Computed values

Formula	Symmetry	System	Theory	Remark	Result
PtNiCu2Al6	Cm	-	LDA	-	density of states within about 0.2 eV of the Fermi level 0.194 states/eV per atom
V6Al2C	Immm	neutral aluminum vacancy (Vac_Al), 36-atom simulation cell, with respect to the elemental phases	HSE06	doubtful: it includes the strain energy of another functional's geometry	formation energy 4.1 eV
At2Br	-	iodine-for-bromine substitution (I_Br) in a sheet, 1-in-12 replacement	MS1	doubtful	ionization potential 6.1 eV
Ga2Al2BN5	Imm2	-	r2SCAN	-	lattice constant a 3.000 Å; lattice constant b 3.004 Å; lattice constant c 21.76 Å
Ca2PtCuAl4	Pm	-	HSE06	-	calculated band gap 0.0 eV
La2Au2Ga(100) slab	P4/mbm	11.8 Å thick	HSE06	doubtful: it includes the strain energy of another functional's geometry	surface energy 1.0 J/m2
Mg3Pd12Ga	P4/mmm	neutral Pd vacancy (site 4 of 5), 32-atom cell	r²SCAN+rVV10	-	density of states within about 0.4 eV of the Fermi level 0.741 states/eV per atom
Sr2SnO4	Cmce	Ti substituting for Sr, 1 in 8	HSE06	-	mean distance from the doped site to its 8 nearest neighbours 2.314 Å; change in volume per atom 2.737 %
V2CdBr6	-	neutral vanadium-on-bromine antisite (next to 3 V) in a sheet, simulation box of 27 atoms	HLE17	not the ground state	net spin moment of the cell 22 μB; largest spin moment on one atom 3.167 μB
CoNiCu4(11-20) slab	P3m1	6.2 Å thick	HSE06	doubtful: it includes the strain energy of another functional's geometry	surface energy 1.5 J/m2
Fe2Co3Ge	P-3m1	-	r2SCAN	-	density of states within about 0.2 eV of the Fermi level 0.351 states/eV per atom; spin polarisation near the Fermi level -17.98 %; largest spin moment on one atom 3.069 μB
CaCu9Cd2	-	(100) film, about 8 Å thick, with Zn for the outermost Cd	HSE06	doubtful	density of states within about 0.2 eV of the Fermi level 0.251 states/eV per atom
MgZn4S4Te	R3m	(11-20) surface, 5.9 Å film	HSE06	-	mean distance to the nearest neighbour 2.331 Å; distance between the film's outermost nuclei 4.849 Å; shortest distance between two atoms 2.251 Å
Zr2Pt2GaBi	I-42d	thallium-for-gallium substitution (Tl_Ga), 1-in-4 replacement	PET-MAD-S 1.6 (machine-learned potential)	-	substitution energy 0.9 eV
Sc2Te3	R-3	-	MACE-MPA-0 (machine-learned potential)	-	lowest optical phonon at the zone centre (negative if imaginary) 67.99 cm⁻¹
Mg2Pd3Zn(110) slab	P4/mmm	8.4 Å thick	HSE06	doubtful	density of states within about 0.2 eV of the Fermi level 0.274 states/eV per atom